First-principles data

Pd2 Te6 V1 (Pnnm) by r2SCAN+rVV10 → magnitude of the V quadrupole coupling constant 3.96 MHz, highest nuclear quadrupole resonance frequency of vanadium 0.849 MHz
O3 Zn4 Zr9 (P6_3/mmc) by r2SCAN meta-GGA → average partial charge on zirconium by Bader partitioning 0.84 e, average partial charge on zinc by Bader partitioning -0.78 e, average partial charge on oxygen by Bader partitioning -1.49 e
Ba1 Cd1 O4 Sr2 (Cmcm) by r2SCAN meta-GGA → average volume per atom 17.8 Å^3/atom
Cs4 Fe1 Se4 (P4_2/nmc) by r2SCAN+rVV10 → shortest Fe–Se bond length 2.33 Å, shortest Cs–Se bond length 3.62 Å
Al1 Co1 Pd1 Sc1 (F-43m) by r2SCAN meta-GGA → Bader volume averaged over Sc sites 9.8 Å³, Bader volume averaged over Co sites 17.1 Å³, Bader volume averaged over Pd sites 23.0 Å³, Bader volume averaged over Al sites 9.6 Å³
Ga4 Pt13 Y6 (Im-3m) by r2SCAN meta-GGA → Fermi-level density of states 0.27 per eV per atom
CaRhAsO6 (P-31c) by r2SCAN meta-GGA → Bader volume averaged over Ca sites 12.2 Å³, Bader volume averaged over Rh sites 10.4 Å³, Bader volume averaged over As sites 5.9 Å³, Bader volume averaged over O sites 13.4 Å³
YPtGa2 (Cmcm) by r2SCAN meta-GGA → calculated Eg 0.00 eV
Cu1 Ni2 (P-3m1) by r2SCAN meta-GGA → volume-specific absorption cross-section σ_abs/V of a small sphere in H₂O (400–700 nm) 17 μm²/μm³, volume-specific absorption cross-section σ_abs/V of a small sphere in H₂O (700–1350 nm) 3.8 μm²/μm³
In1 Lu2 Ni2 (P4/mbm) by r2SCAN meta-GGA → Bader volume averaged over Lu sites 14.9 Å³, Bader volume averaged over Ni sites 18.9 Å³, Bader volume averaged over In sites 25.3 Å³
Al6 Au1 Cu1 Th2 (P4mm) by r2SCAN meta-GGA → 6d-projected local density of states at the Fermi level per eV per thorium atom 0.57, 5f-projected local density of states at the Fermi level per eV per thorium atom 0.40, 3d-projected local density of states at the Fermi level per eV per copper atom 0.088, 5d-projected local density of states at the Fermi level per eV per gold atom 0.058, 3p-projected local density of states at the Fermi level per eV per aluminum atom 0.20
Mn1 Se6 Zr3 (R-3) by r2SCAN meta-GGA → Fermi-level density of states 0.35 per eV per atom
N2 Pt1 Sr2 (I4/mmm) by r2SCAN meta-GGA → magnitude of the N quadrupole coupling constant 1.31 MHz, highest nuclear quadrupole resonance frequency of nitrogen 0.997 MHz
Ir3 Zn1 (Imm2) by r2SCAN meta-GGA → R at λ = 450 nm 63 %, R at λ = 550 nm 62 %, R at λ = 633 nm 66 %, R at λ = 650 nm 66 %
Au1 Ga3 Y4 (Pmm2) by r2SCAN meta-GGA → Fermi-level density of states g(EF) in the presence of SOC 0.59 per eV per atom
Cu1 In3 La3 (C2/m) by r2SCAN meta-GGA → formation energy from the elements -0.53 eV per atom
Fe1 Mn1 Zn2 (I4/mmm) by r2SCAN meta-GGA → bare Drude plasma energy 6.27 eV, smallest principal value of unscreened ħω_p 5.82 eV, lowest plasmon energy 14.83 eV, plasmonic quality factor −ε1/ε2 at 633 nm 0.20, opaque-surface solar absorptance α_sol 38 %, luminous transmittance of a 10 nm thick film 31 %
Ge1 La6 Se5 (C2/m) by r2SCAN+rVV10 → shortest La–Ge bond length 3.01 Å, shortest La–Se bond length 3.06 Å
LaRh3Sn2 (P6/mmm) by r2SCAN meta-GGA → interband part of Im ε(ω) at a photon energy of 0.5 eV 44, interband part of Im ε(ω) at a photon energy of 0.75 eV 39, interband part of Im ε(ω) at a photon energy of 1 eV 31, interband part of Im ε(ω) at a photon energy of 1.25 eV 23, interband part of Im ε(ω) at a photon energy of 1.5 eV 20, interband part of Im ε(ω) at a photon energy of 2 eV 14
Bi1 Sb2 Sc3 (Immm) by r2SCAN+rVV10 → formation energy from the elements -1.04 eV per atom
spinel Ni2CoS4 by r2SCAN meta-GGA → magnetic moment on the nickel atom -0.69 μB, magnetic moment on the cobalt atom 1.89 μB
Ce1 Cs1 Li1 Te3 (P2_1/m) by r2SCAN+rVV10 → magnitude of the Li quadrupole coupling constant 0.032 MHz, highest nuclear quadrupole resonance frequency of lithium 0.018 MHz
Co4 Fe1 Ga2 V1 (R-3m) by r2SCAN meta-GGA → Fermi-level density of states 0.25 per eV per atom
Ba1 Pt1 Sn2 Zn1 (P4/nmm) by r2SCAN meta-GGA → ħω_p 4.61 eV, square root of the mean-square Fermi velocity 7.42 ×10⁵ m/s, electrical resistivity times electron MFP 17.6 ×10⁻¹⁶ Ω m², ħω_p,min 3.35 eV, highest plasma frequency ωp in any direction 5.13 eV, figure of merit ρλ along the optimal transport axis 14.1 ×10⁻¹⁶ Ω m²
Ir6 Mn1 V3 (P2_1/m) by r2SCAN meta-GGA → absolute local spin moment on Mn including SOC 3.41 μB
Cs2TlCu2Cl6 (C2/m) by r2SCAN+U+rVV10 → net magnetic moment μ 0.00 μB/atom
Ge1 Li2 Np1 Se4 (P2/m) by r2SCAN shifted to the HSE06 gap → index of refraction at 589 nm approximately perpendicular to the bc-plane 3.04, refractive index at 4° from [001] at a wavelength of 589 nm 3.40, b-axis refractive index at 589 nm 3.39
perovskite NaZnF3 by r2SCAN meta-GGA → Zn 3d orbital occupancy per atom 10, centre of gravity of the occupied Zn 3d states with respect to the top of the valence band -3.13 eV, F 2p orbital occupancy per atom 5.8, centre of gravity of the occupied F 2p states with respect to the top of the valence band -2.76 eV
F6 In1 K1 Zn1 (P-31c) by r2SCAN meta-GGA → principal EFG component Vzz at the K site -0.89 ×10²¹ V/m², K-site field-gradient asymmetry parameter 0.00, magnitude of the K quadrupole coupling constant 1.29 MHz, highest nuclear quadrupole resonance frequency of potassium 0.646 MHz, principal EFG component Vzz at the Zn site 0.90 ×10²¹ V/m², Zn-site field-gradient asymmetry parameter 0.00
Al1 Ba3 In1 Sn2 (Imm2) by r2SCAN meta-GGA → bare Drude plasma energy 1.97 eV, smallest principal value of unscreened ħω_p 0.66 eV, lowest plasmon energy 10.05 eV, interband absorption onset energy 0.34 eV, opaque-surface solar absorptance α_sol 58 %, luminous transmittance of a 10 nm thick film 28 %
Cu1 Sc1 Sn1 Te3 (P2_1/m) by HSE06 hybrid DFT → calculated smallest valence-to-conduction band separation at the same k-point 1.38 eV, calculated band gap in the presence of spin-orbit coupling 0.79 eV, calculated minimum direct band gap with spin-orbit coupling 1.30 eV
As1 Cl1 O2 V1 (P2_1/m) by r2SCAN+U → Bader volume averaged over V sites 11.1 Å³, Bader volume averaged over As sites 15.3 Å³, Bader volume averaged over O sites 12.6 Å³, Bader volume averaged over Cl sites 25.3 Å³